DFT results

With transition-state theory on HSE06-D3(BJ)//r2SCAN+rVV10, we obtain for the reaction OH* + MeSO3H → O3SMe* + H2O (MeSO3H = methanesulfonic acid) on amorphous SiO2 with 4.1 OH per nm² (1.45 nm² cell, gas at 10 Pa) (remark: r2SCAN+rVV10 missed its lab check on sticking probabilities; one patch of a glass that a learned potential made; the slab has a lower form) an Arrhenius activation energy at 250 °C, relative to the adsorbed state of 0.68 eV, a log10 of the rate constant from the adsorbed state in s⁻¹ at 250 °C of 4.4, a log10(k_rev/s⁻¹) at 250 °C of 8.5 and a lg of the reactive collision probability at the surface at 250 °C of -1.8.